First-principles data

Calculations on gaseous GaMe2(NC4H8) (name: dimethyl(pyrrolidino)gallium) with binary-encounter-Bethe (BEB) theory on Hartree-Fock orbitals with an ωB97M-V threshold (remark: not checked against measurements) yield a peak total electron-impact ionisation cross-section of 21.2 Å² and an electron energy at the peak of the ionisation cross section of 75 eV.
With binary-encounter-Bethe (BEB) theory on Hartree-Fock orbitals with an ωB97M-V threshold, we obtain for gaseous ZrF(OH)2 (name: fluorodihydroxozirconium) (remark: not checked against measurements; Hartree-Fock's electronic state may differ from DFT's) a peak total electron-impact ionisation cross-section of 8.64 Å² and an electron energy at the peak of the ionisation cross section of 92 eV.
With binary-encounter-Bethe (BEB) theory on Hartree-Fock orbitals with an ωB97M-V threshold, we obtain for gaseous Si(OH)3 (name: trihydroxosilicon) (remark: not checked against measurements) a peak total electron-impact ionisation cross-section of 7.79 Å² and an electron energy at the peak of the ionisation cross section of 90 eV.
Calculations on gaseous AsH2(OMe) (name: methoxyarsine) with binary-encounter-Bethe (BEB) theory on Hartree-Fock orbitals with an ωB97M-V threshold (remark: not checked against measurements) yield a peak total electron-impact ionisation cross-section of 8.54 Å² and an electron energy at the peak of the ionisation cross section of 74 eV.
With binary-encounter-Bethe (BEB) theory on Hartree-Fock orbitals with an ωB97M-V threshold, we obtain for gaseous GeF2I2 (name: difluorodiiodogermane) (remark: not checked against measurements) a peak total electron-impact ionisation cross-section of 13.3 Å² and an electron energy at the peak of the ionisation cross section of 68 eV.
Calculations on gaseous HfCl4(OMe2) (name: tetrachloro(dimethyl ether)hafnium) with binary-encounter-Bethe (BEB) theory on Hartree-Fock orbitals with an ωB97M-V threshold (remark: not checked against measurements; Hartree-Fock's electronic state may differ from DFT's) yield a peak total electron-impact ionisation cross-section of 22.3 Å² and an electron energy at the peak of the ionisation cross section of 75 eV.
With binary-encounter-Bethe (BEB) theory on Hartree-Fock orbitals with an ωB97M-V threshold, we obtain for gaseous TiCl4(SMe2) (name: tetrachloro(dimethyl sulfide)titanium) (remark: not checked against measurements; Hartree-Fock's electronic state may differ from DFT's) a peak total electron-impact ionisation cross-section of 23.7 Å² and an electron energy at the peak of the ionisation cross section of 72 eV.
With binary-encounter-Bethe (BEB) theory on Hartree-Fock orbitals with an ωB97M-V threshold, we obtain for gaseous MoO(OEt) (name: ethoxooxomolybdenum) (remark: not checked against measurements; Hartree-Fock's electronic state may differ from DFT's) a peak total electron-impact ionisation cross-section of 12.4 Å² and an electron energy at the peak of the ionisation cross section of 84 eV.
Calculations on gaseous MoCp(NH2)2 (name: diamido(cyclopentadienyl)molybdenum) with binary-encounter-Bethe (BEB) theory on Hartree-Fock orbitals with an ωB97M-V threshold (remark: not checked against measurements; Hartree-Fock's electronic state may differ from DFT's; a ground state's spin is unsure) yield a peak total electron-impact ionisation cross-section of 21.1 Å² and an electron energy at the peak of the ionisation cross section of 74 eV.
Calculations on gaseous C2F5Cl (name: chloropentafluoroethane) with binary-encounter-Bethe (BEB) theory on Hartree-Fock orbitals with an ωB97M-V threshold yield a peak total electron-impact ionisation cross-section of 9.86 Å².
Calculations on gaseous RhH3 (name: rhodium trihydride) with binary-encounter-Bethe (BEB) theory on Hartree-Fock orbitals with an ωB97M-V threshold (remark: not checked against measurements; Hartree-Fock's electronic state may differ from DFT's) yield a peak total electron-impact ionisation cross-section of 7.39 Å² and an electron energy at the peak of the ionisation cross section of 74 eV.
With binary-encounter-Bethe (BEB) theory on Hartree-Fock orbitals with an ωB97M-V threshold, we obtain for gaseous SiCl2I (name: dichloroiodosilyl radical) (remark: not checked against measurements) a peak total electron-impact ionisation cross-section of 13.9 Å² and an electron energy at the peak of the ionisation cross section of 62 eV.
With binary-encounter-Bethe (BEB) theory on Hartree-Fock orbitals with an ωB97M-V threshold, we obtain for gaseous BFI2 (name: fluorodiiodoborane) (remark: not checked against measurements) a peak total electron-impact ionisation cross-section of 12.2 Å² and an electron energy at the peak of the ionisation cross section of 62 eV.
Calculations on gaseous TaCl4(OEt) (name: tetrachloro(ethoxo)tantalum) with binary-encounter-Bethe (BEB) theory on Hartree-Fock orbitals with an ωB97M-V threshold (remark: not checked against measurements; Hartree-Fock's electronic state may differ from DFT's) yield a peak total electron-impact ionisation cross-section of 21.7 Å² and an electron energy at the peak of the ionisation cross section of 76 eV.
With binary-encounter-Bethe (BEB) theory on Hartree-Fock orbitals with an ωB97M-V threshold, we obtain for gaseous MoO2(OiPr) (name: isopropoxodioxomolybdenum) (remark: not checked against measurements; Hartree-Fock's electronic state may differ from DFT's) a peak total electron-impact ionisation cross-section of 15.1 Å² and an electron energy at the peak of the ionisation cross section of 88 eV.
With binary-encounter-Bethe (BEB) theory on Hartree-Fock orbitals with an ωB97M-V threshold, we obtain for gaseous LaCl2(SH) (name: dichloro(sulfanyl)lanthanum) (remark: not checked against measurements; Hartree-Fock's electronic state may differ from DFT's) a peak total electron-impact ionisation cross-section of 15.2 Å² and an electron energy at the peak of the ionisation cross section of 66 eV.
Calculations on gaseous Se(CF3) (name: (trifluoromethyl)selenium) with binary-encounter-Bethe (BEB) theory on Hartree-Fock orbitals with an ωB97M-V threshold (remark: not checked against measurements) yield a peak total electron-impact ionisation cross-section of 7.49 Å² and an electron energy at the peak of the ionisation cross section of 94 eV.
Calculations on gaseous RuH2F (name: fluorodihydridoruthenium) with binary-encounter-Bethe (BEB) theory on Hartree-Fock orbitals with an ωB97M-V threshold (remark: not checked against measurements; Hartree-Fock's electronic state may differ from DFT's; a species has a lower, rearranged form) yield a peak total electron-impact ionisation cross-section of 7.07 Å² and an electron energy at the peak of the ionisation cross section of 86 eV.
With binary-encounter-Bethe (BEB) theory on Hartree-Fock orbitals with an ωB97M-V threshold, we obtain for gaseous Se(OH) (name: hydroxoselenium) (remark: not checked against measurements) a peak total electron-impact ionisation cross-section of 5.68 Å² and an electron energy at the peak of the ionisation cross section of 70 eV.
With binary-encounter-Bethe (BEB) theory on Hartree-Fock orbitals with an ωB97M-V threshold, we obtain for gaseous BCl(OH) (name: chloro(hydroxo)boron) (remark: not checked against measurements) a peak total electron-impact ionisation cross-section of 6.55 Å² and an electron energy at the peak of the ionisation cross section of 76 eV.
With binary-encounter-Bethe (BEB) theory on Hartree-Fock orbitals with an ωB97M-V threshold, we obtain for gaseous ZrMeCl2 (name: dichloro(methyl)zirconium) (remark: not checked against measurements; Hartree-Fock's electronic state may differ from DFT's) a peak total electron-impact ionisation cross-section of 13.6 Å² and an electron energy at the peak of the ionisation cross section of 70 eV.
Calculations on gaseous Ru(OH) (name: hydroxoruthenium) with binary-encounter-Bethe (BEB) theory on Hartree-Fock orbitals with an ωB97M-V threshold (remark: not checked against measurements; Hartree-Fock's electronic state may differ from DFT's) yield a peak total electron-impact ionisation cross-section of 8.44 Å² and an electron energy at the peak of the ionisation cross section of 78 eV.
With binary-encounter-Bethe (BEB) theory on Hartree-Fock orbitals with an ωB97M-V threshold, we obtain for gaseous Cu(OH)(Me-amd) (name: (N,N'-dimethylacetamidinato)(hydroxo)copper) (remark: not checked against measurements; Hartree-Fock's electronic state may differ from DFT's) a peak total electron-impact ionisation cross-section of 17.7 Å² and an electron energy at the peak of the ionisation cross section of 86 eV.
Calculations on gaseous Hf(OH)2 (name: dihydroxohafnium) with binary-encounter-Bethe (BEB) theory on Hartree-Fock orbitals with an ωB97M-V threshold (remark: not checked against measurements; Hartree-Fock's electronic state may differ from DFT's) yield a peak total electron-impact ionisation cross-section of 8.57 Å² and an electron energy at the peak of the ionisation cross section of 70 eV.